Co2BeAl (Fm-3m) | GGA-PBEsol | density 6.41 g/cm³ | energy above competing phases 42 meV/atom | states at Fermi level 0.50 per eV per atom
K2Sc6Se6S3 (P-31m) | r²SCAN | density 3.71 g/cm³ | energy above competing phases 29 meV/atom | cohesive energy 4.91 eV/atom | states at Fermi level 0.29 per eV per atom
chair graphane (CH) | r2SCAN+rVV10 | density 1.70 g/cm³ | energy above competing phases 39 meV/atom | cohesive energy 5.14 eV/atom
aluminum silicide (Al3Si) (Pm-3m) | r²SCAN | density 2.95 g/cm³ | cohesive energy 3.71 eV/atom | states at Fermi level 0.363 per eV per atom